Task: estimate the HSE06 ΔSCF on r2SCAN geometries result for an In atom (with a share of the trapped electrons; neighbours O at 2.17, 2.18, 2.32, 2.37 and 2.44 Å; nearest metal Zn at 2.65 Å; 1.87 Å from the defect) at an O vacancy (charge 0; the missing O was bonded to 2 In, 1 Ga and 1 Zn; nearest metals Zn at 1.5 Å, In at 1.9 Å, Ga at 2.1 Å, In at 3.0 Å and Ga at 3.6 Å) in amorphous InGaZnO4 generated with a cooling rate of 3 K/ps (remark: not checked against measurements; a learned potential made the glass; includes a lasting rearrangement of the glass).
Answer: XPS chemical shift ΔE_b of the In 3d level relative to its mean in the defect-free film -0.91 eV